First-principles data

## dissociation of adsorbed AlClI3 into AlClI2* and I* on Al-terminated Al3Ta(110)
harmonic transition-state theory on rev-vdW-DF2 results
remark: this method missed its lab check on barriers
log10(k_rev/s⁻¹) at 300 °C, per site at unit coverages: 5.8

## splitting of RuO(CH2CHCHCH2)* into co-products RuO* and CH2CHCHCH2* on the (10-15) face of ruthenium
harmonic transition-state theory on optB88-vdW//rev-vdW-DF2 results
remark: the same calculation in rev-vdW-DF2 missed its lab check on barriers; the path may not begin at the reactant's pose; no saddle, as the path falls straight to the products
log10(k_rev/s⁻¹) at 300 °C, per site at unit coverages: 5.5

## WO2I2_ads → WO2I_ads + I_ads on silicon-terminated tetragonal WSi2(112)
harmonic transition-state theory on rev-vdW-DF2 results
remark: this method missed its lab check on barriers; the saddle is mainly another motion than the bond's breaking
log10(k_rev/s⁻¹) at 300 °C, per site at unit coverages: 2.7
log10 of the reactive sticking probability at 300 °C: 0.0

## reaction of adsorbed Zn(C2H5)2F with adsorbed MoO2F to form adsorbed MoO2(C2H5)F and Zn(C2H5)F on Mo(110)
harmonic transition-state theory on rev-vdW-DF2 results
remark: this method missed its lab check on barriers; the barrier may be far too high, as the path may not begin at the reactant's lowest pose; only an estimate, as no saddle converged
log10(k_rev/s⁻¹) at 300 °C, per site at unit coverages: 3.4

## reaction Ti(N(CH3)2)2Cl* + Al(CH3)3Cl* → Ti(N(CH3)2)2(CH3)Cl* + Al(CH3)2Cl* on Al-terminated Al3Ti(110)
harmonic transition-state theory on RPBE//rev-vdW-DF2 results
remark: an adsorbate has partly split
log10(k_rev/s⁻¹) at 300 °C, per site at unit coverages: 4.1

## dissociation of SiI3N(C(CH3)(NCH3))(CH3)* into SiI2N(C(CH3)(NCH3))(CH3)* and I* on Si-terminated CoSi2(111)
harmonic transition-state theory on RPBE//rev-vdW-DF2 results
log10(k_rev/s⁻¹) at 300 °C, per site at unit coverages: -5.1
log10 of the reactive sticking probability at 300 °C: -19.1

## Co–PF3 bond cleavage in adsorbed Co(PF3), giving Co* + PF3*, on Co(0001)
harmonic transition-state theory on r2SCAN+rVV10//rev-vdW-DF2 results
remark: the same calculation in rev-vdW-DF2 missed its lab check on barriers; no saddle, as the path falls straight to the products
log10(k_rev/s⁻¹) at 300 °C, per site at unit coverages: 11.7

## the reaction Co(PF2)* → Co* + PF2* on Al/Co-terminated CoAl(110)
harmonic transition-state theory on r2SCAN+rVV10//rev-vdW-DF2 results
remark: the same calculation in rev-vdW-DF2 missed its lab check on barriers; the energy of spin polarization is rev-vdW-DF2's; the program warned about an electronic state; may be too high, as its change with spin is borrowed; the slab's lower magnetic state isn't used
log10(k_rev/s⁻¹) at 300 °C, per site at unit coverages: 6.0